Calculated properties

## gaseous MnCp(CO)(NCMe), name: (acetonitrile)(carbonyl)(cyclopentadienyl)manganese
ωB97M-V//ωB97X-D3(BJ) results
remark: the singlet is spin-contaminated, so the true gap is probably about twice this; a ground state's spin is unsure
singlet–triplet electronic energy gap (E_S − E_T): 0.38 eV

## free-standing Hf₀.₅Zr₀.₅O₂ slab (parent phase: tetragonal P42/nmc, orientation: (100), cation layers: 8), indexing cell: 3.6 × 3.6 × 5.2 Å, cation order: alternating Hf/Zr planes, adsorbates: none
one-shot HSE06 on r²SCAN+rVV10 orbitals and geometries results
remark: not checked against measurements; it may have no barrier to the lower form; only metastable; the k-mesh can miss a band edge
χ (bulk CBM, two-surface average): 1.91 eV

## initially bare TiN(100), then modified (N replaced by 3 F: 1.4 per nm²), recoil ejection of F from the surface, kick along the outward normal to the F atom, which has 5 F-Ti bonds to the surface and lies 2.01 Å below the highest atom, 0.71 nm² cell at 0 K, one trajectory after a recoil of 9.946 eV
r²SCAN molecular dynamics results
atomic-sphere magnetic moment of the F at t = 5.41 fs: 0.00 μ_B
atomic-sphere magnetic moment of the F at t = 11.08 fs: 0.00 μ_B
atomic-sphere magnetic moment of the F at t = 16.33 fs: 0.00 μ_B
atomic-sphere magnetic moment of the F at t = 23.67 fs: 0.00 μ_B
atomic-sphere magnetic moment of the F at t = 32.08 fs: 0.00 μ_B
atomic-sphere magnetic moment of the F at t = 39.88 fs: 0.00 μ_B

## 4H-SiC (P63mc), Cl on C's site next to Ti on Si's site, 4H polytype, charge -1, spin 1, on the quasi-cubic site of C and the quasi-cubic site of Si, about Cs symmetry, nucleus: Si with 4 C at 1.81 to 1.91 Å, 3.17 Å from the atom with the most spin, mean of 4 alike
PBEsol on HSE06 geometries results
remark: the isotropic part lacks core polarization
isotropic HFCC of ²⁹Si: -10.9 MHz
A_dip(²⁹Si) (A∥ = A_iso + 2A_dip): -0.51 MHz

## the aqueous cleavage of the Si-C bond of Si(CH3)(OH)2-CH3 (a cluster model of a low-k organosilicate) by water, 3 further explicit waters, in pure water, an alternative to the lowest path found, direct path with no adduct
DLPNO-CCSD(T)/CBS//B3LYP-D4 plus ωB97M-V/SMD solvation results
remark: this method missed its lab check
maximum Gibbs energy rise from the reactants or any minimum to a later transition state at 25 °C: 230.8 kJ mol⁻¹

## MoOCl₄ precursor or reactant on an unpassivated monoclinic HfO₂(1̄11) surface, molecularly adsorbed at 0.76 per nm²
r²SCAN+rVV10 results
E_def(surface): 2.10 eV
E_def(adsorbate): 2.63 eV
interaction energy between the deformed adsorbate and the deformed surface: -7.84 eV
nonlocal dispersion contribution to the adsorption energy: -0.60 eV
change in zero-point energy upon adsorption: 0.03 eV
maximum harmonic frequency of the adsorbate: 1020 cm-1

## amorphous Ga-Zn oxide (Ga:Zn = 5:1), Ga atom (bonded to 4 O; 3.19 Å from the defect) at an O vacancy with one H 4.0 Å away (charge +1; as H on metal; the missing O was bonded to 3 Ga; the metals nearest to the vacant site are Ga at 1.7 Å, Ga at 2.1 Å, Ga at 2.4 Å, Ga at 3.0 Å and Ga at 3.4 Å)
HSE06 on r²SCAN geometries results
remark: such values missed their lab check; a learned potential made the glass; includes a lasting rearrangement of the glass
C_Q(⁷¹Ga): -23.1 MHz

## gas-phase oxidative addition RhCp + Cl2 → RhCpCl2
ωB97X-D3(BJ) results
ΔS_r(T = 298 K, P = 1 bar): -144.7 J/(mol K)
ΔZPE of reaction: 9.6 kJ mol⁻¹

## reaction Ir(C2H4)2(Cp)* → Ir(C2H4)2* + (Cp)* on Ir(211)
harmonic transition-state theory on RPBE//rev-vdW-DF2 results
remark: the saddle has no imaginary mode on a rigid slab; it probably has a faster way to split
log10(k_rev/s⁻¹) at 300 °C, per site at unit coverages: 3.9
reactive sticking coefficient at 300 °C (log10): 0.0

## organosilicate glass (SiCOH) with one methyl group to each Si (modelled as Si22C22O33H66), reaction Si-O + CH3OH → Si-OCH3 + H-O of one molecule with one Si-O bond, at one 1.63 Å bond picked for a low transition state, with the attacked Si bonded to 3 O and 1 C, and the leaving O to 2 Si at an angle of 132° to the bond
r²SCAN on r²SCAN+rVV10 geometries results
remark: the same calculation in r2SCAN+rVV10 missed its lab check on reaction energies; the glass is a bond-switching model
Δ_rE relative to the infinitely separated molecule and glass, negative if exoergic: 0.36 eV

## tetragonal Al₂Cu (I4/mcm, tetragonal), P randomly substituted for Al, Al-site fraction 4%, overall site fraction 2.9/100
r²SCAN on PBEsol geometries results
DOS at E_F: 0.31 states/(eV atom)

## polar orthorhombic ZrO₂ (space group Pca2_1) with 6.25% of the cations replaced by Al and 3.12% by W, zero pressure, single Zr₂₉Al₂WO₆₄ SQS realization, lowest switching path found with all atoms free to move independently, 32 f.u.
r²SCAN results
remark: not checked against measurements
ferroelectric switching barrier: 6.4 meV per formula unit

## HCOOH(ads) → COOH(ads) + H(ads) on acetylacetonate-covered Rh(111) (1.3 ligands/nm²), 1.57 nm² cell, acac: acetylacetonate
rev-vdW-DF2 results
TS C···H distance (bond cleavage): 1.32 Å
imaginary frequency of the transition state (magnitude, rigid slab): 409 cm-1
transition-state net Bader charge of the adsorbate: -0.21 e
change in forward activation energy on including zero-point energy: -0.12 eV

## clean a-InGaZnO₄ slab, Cl atom (bonded to Ta; Cl-Ta 2.26 Å; one of 2 alike) of intact adsorbed TaCl5, adsorbate coverage of 0.86 per nm²
PBEsol ΔSCF on r²SCAN+rVV10 geometries results
remark: not checked against measurements; one small patch, and a learned potential made the glass; partly dissociated, with a bond stretched by over 18%; a bond of the surface opens
core-level Cl 2p3/2 binding-energy shift relative to Cl bonded to Ta in gaseous TaCl₅, a mean over 5 such atoms: -0.72 eV

## hydroxylated (1̄11) face of monoclinic-phase ZrO₂ bearing 4.5 bridging OH groups per square nanometer, adsorbed atomic O, adsorbate coverage of 0.75 per nm²
r²SCAN on r²SCAN+rVV10 geometries results
remark: a bond of the surface opens
ΔVL on adsorption with respect to the adsorbate-free substrate: 0.02 eV

## bilayer of a-Al₂O₃ on top of a-InGaZn₄O₇, Zn atom (bonded to 4 O at 1.90 to 2.03 Å; 2.9 Å from the defect's centre; 5.3 Å into the amorphous InGaZn4O7 from the other interface) at interstitial H (charge +1; 6.9 Å into the amorphous InGaZn4O7 from the interface) in a stack
HSE06 results
remark: one small model of the interface; atoms move off their sites
ground-state intrinsic atomic orbital (IAO) charge on the zinc atom: 1.47 e

## reactant complex (RC) of the protolysis Ga(CH₃)F₂(g) + HF(g) → GaF₃(g) + CH₄(g), total electron spin 0
r²SCAN-D4//ωB97X-D3(BJ) results
remark: not checked against measurements
enthalpy change from the free reactants at 298 K: -53.5 kJ mol⁻¹

## gaseous SiMe3(acac), name: (acetylacetonato)trimethylsilane
binary-encounter-Bethe (BEB) theory on Hartree-Fock orbitals with an ωB97M-V threshold results
remark: this method missed its lab check
peak value of the total electron ionisation cross-section Q_ion: 24.7 Å²

## cubic MgO (Fm3̄m, cubic), Na_Mg-Vac_Mg, charge -1, spin 1, about C2v symmetry, nucleus: O with 6 Mg at 2.09 to 2.16 Å, 2.78 Å from the atom with the most spin, mean of 2 alike
PBEsol on HSE06 geometries results
a_iso(¹⁷O): -2.49 MHz
¹⁷O anisotropic HFCC A_aniso (A∥ = A_iso + 2A_aniso): -6.24 MHz
e²qQ/h for ¹⁷O: -1.18 MHz
site spin magnetisation (Voronoi-cell integration): 0.079 electrons

## CoTi (Pm-3m), C trapped at a vacancy of Co, C next to 2 Co and 4 Ti
r²SCAN results
remark: run without spin, though r2SCAN and PBEsol would make the crystal ferromagnetic; rough, from a coarse k-mesh
relaxation volume: 7.8 Å^3

## a single Ta adatom on Pt(100)
r²SCAN+rVV10 results
remark: the adatom is metastable, as it's lower once it enters or rearranges the surface
energy change when the adatom swaps with a surface atom: -0.924 eV

## Ru (P63/mmc), randomly placed Mo atoms on Ru sites, 6.2 per 100 lattice sites
r²SCAN on PBEsol geometries results
approx. Ru share of PDOS(E_F): 95 %
approx. Mo share of PDOS(E_F): 5 %

## a-In–Ga–Zn–O with cation ratio In:Ga:Zn = 10:1:1, O atom (bonded to 4 In at 2.13 to 2.31 Å), no defects, quench #6
r²SCAN results
remark: such values missed their lab check; a learned potential made the glass
¹⁷O quadrupole coupling C_Q (eQV_zz/h): -1.75 MHz
η (EFG): 0.37

## (101) surface of α-cristobalite SiO₂ with a single-silanol density of 4.9 nm⁻², V atom (in C6H13O3V; bonded to 3 O, and to 2 O of the surface) of the adsorbed product of the step O-VO(OiPr)2* + H → O-VO(OiPr)(OCMe2)* + H2 (earlier: VO(OiPr)3 binds at O-H and loses OiPr as iPrOH), adsorbate coverage of 0.61 per nm²
r²SCAN ΔSCF on r²SCAN+rVV10 geometries results
remark: its lab check passed, but had no case like this; its calibration, in a metal, may not carry over; the product may have lower forms; about the mean of a spin-split line; less sure for a transition metal in a compound
BE(V 2p3/2) relative to E_vac of the surface prior to adsorption (single-line experimental calibration): 521.24 eV

## amorphous ternary oxide containing gallium and zinc in a mole ratio of 1 to 5, Zn atom (bonded to 4 O; 3.09 Å from the defect) at an O vacancy holding one H (charge -1; as H on metal; the missing O was bonded to 4 Zn; nearest metals Zn at 1.6 Å, Zn at 1.8 Å, Zn at 2.1 Å, Zn at 2.3 Å and Zn at 3.1 Å)
r²SCAN results
remark: not checked against measurements; a learned potential made the glass; it may ionize in a larger cell; metals trap two of the electrons, and in HSE06 such forms are almost never as stable as charge +1; without the cell's charged background, about 0.2 eV higher per unit of positive charge; with the core hole its sign may differ
initial-state zinc 1s core-electron binding energy minus its mean value in the film without defects: 0.55 eV
initial-state Zn 1s core-level binding energy shift relative to the same atom in the defect-free structure: -0.01 eV

## [Zn(C₇H₃NO₄)(H₂O)₄] in aqueous solution, octahedral, singlet, ligand bound by 1 carboxyl O and 1 ring N; ligand, in any protonation state: dipicolinate
B3LYP-D4/C-PCM with no outer waters results
max. harmonic vib. freq.: 3835 cm-1

## first transition state for cleavage of the Zr–O bond in the ZrO₂ cluster model Zr(OH)₃-OZr(OH)₃ by HF₂⁻ in aqueous solution, 1 further explicit water, etchant at 1 mol/L, a path on which the metal first binds the new group; at this point: Zr-F forms
ωB97M-V/SMD//B3LYP-D4 results
Wiberg bond order (WBO) of the zirconium–oxygen bond to the leaving group: 0.88
IAO atomic charge at the Zr centre: 1.79 e
IAO partial charge of the leaving oxygen atom: -0.84 e
WBI(Zr–F, forming): 0.05

## otherwise H-covered Ge(001) with a (2×1) reconstruction, reaction Si2Cl6(g) → Si2Cl5* + Cl* (dissociative adsorption) at the two atoms of one dimer (bare Ge and bare Ge), periodic surface cell, 2.56 nm²
transition-state theory on HSE06-D3(BJ)//r²SCAN+rVV10 with a ωB97M-V cluster correction results
remark: r2SCAN+rVV10 missed its lab check on barriers; a barrierless path may exist
log10(rate/s⁻¹) per free site from the gas at 1 Torr, 300 °C: 1.1
log10(rate/s⁻¹) per free site from the gas at 1 Torr, 400 °C: 1.0
log10(rate/s⁻¹) per free site from the gas at 1 Torr, 500 °C: 0.9
log₁₀ of the first-order rate constant for reaction from the adsorbed state, in s⁻¹, at 300 °C: 7.4
log₁₀ of the first-order rate constant for reaction from the adsorbed state, in s⁻¹, at 400 °C: 8.1
log₁₀ of the first-order rate constant for reaction from the adsorbed state, in s⁻¹, at 500 °C: 8.6

## SiH₂Cl₂* → SiH₂Cl* + Cl* on Co/Si-terminated CoSi(100) with 1.9 (EtCp) per nm² already adsorbed, cell cross-section 1.56 nm^2
harmonic transition-state theory on optB88-vdW//rev-vdW-DF2 results
remark: the same calculation in rev-vdW-DF2 missed its lab check on clean surfaces' barriers; it may split as it lands; the barrier may be too high, as the path starts above the reactants' lowest state
log10 of the rate constant of the forward reaction in s⁻¹ at 200 °C: 5.6
log10 of the rate constant of the forward reaction in s⁻¹ at 300 °C: 6.9
log10 of the rate constant of the forward reaction in s⁻¹ at 400 °C: 7.7

## Ru(CO)₅ adsorbed on the Al-terminated (100) face of RuAl after preadsorption of 6.2 CH₃ species per nm², cell cross-section 1.61 nm^2
RPBE//rev-vdW-DF2 results
remark: the same calculation in rev-vdW-DF2 missed its lab check on clean surfaces
E_ads (negative if bound): 1.92 eV
ΔΔE_ads vs. clean surface (positive = weaker binding): 2.33 eV

## dissociation of adsorbed COOH into CO₂* and H* on Al-terminated NiAl(100)
rev-vdW-DF2 results
remark: this method missed its lab check
activation energy (E_a) relative to the adsorbed reactant state: 0.75 eV

## β-Si3N4(0001) with 6.0 NH2 and 6.0 NH per nm², reaction N-SiH2(NH2)* + NH3 → N-SiH(NH2)2* + H2 (co-reactant's ligand exchange; following N-H* + SiH2(NEt2)2 → N-SiH2(NEt2)* + HNEt2 and then N-SiH2(NEt2)* + NH3 → N-SiH2(NH2)* + HNEt2; the grafted Si is bonded to one NH of the surface), 1.50 nm² cell
transition-state theory on r²SCAN+rVV10 results
remark: this method missed its lab check on barriers
log10(r/s⁻¹) per free site from the gas at 1 Torr and 100 °C: -13.3
log10(r/s⁻¹) per free site from the gas at 1 Torr and 200 °C: -10.2
log10(r/s⁻¹) per free site from the gas at 1 Torr and 300 °C: -8.2
log10(r/s⁻¹) per free site from the gas at 1 Torr and 400 °C: -6.7
log10 of the first-order rate constant in s⁻¹ for barrier crossing from the adsorbed state at 100 °C: -8.5
log10 of the first-order rate constant in s⁻¹ for barrier crossing from the adsorbed state at 200 °C: -4.3